ordered In0.2Ga0.4Al0.4P in No. 119
functional: r2SCAN meta-GGA
density: 3.592 g/cm³
mean distance to the nearest neighbour: 2.389 Å
lattice constant a: 3.923 Å
lattice constant c: 27.83 Å
mean distance from the P site to its 4 nearest neighbours: 2.406 Å

γ-silicon nitride
functional: DFT-LDA
calculated smallest direct gap: 3.314 eV
experimental value: band gap 5.05 eV (γ, spinel, direct)